First-principles data

Task: estimate the PBEsol result for Co$_{3}$Si in #225.
Answer: net magnetization 0.9 μ_B/atom

Q: What does PBEsol give for AuAgNi6In4 in P3m1?
A: The volume is 15 A^3/atom.

Q: What does r²SCAN give for KBaSb in P-62m?
A: The elastic constant C$_{13}$ is 14.05 GPa, the elastic constant C$_{33}$ is 46.06 GPa, the elastic constant C$_{44}$ is 14.56 GPa, the polycrystalline Poisson's ratio ν (Hill average) is 0.260, the longitudinal wave velocity of the polycrystalline aggregate is 3.228 km s⁻¹ and the v$_{t}$ (polycrystal) is 1.838 km s⁻¹.

Task: estimate the PBEsol+DMFT result for Mo$_{3}$MnIr$_{4}$ in #65 (constrained to the V$_{3}$MnIr$_{4}$ lattice).
Answer: largest persistent d-electron local moment in the paramagnet 2.407 Bohr magnetons and largest unscreened (instantaneous) d-shell local moment 2.946 Bohr magnetons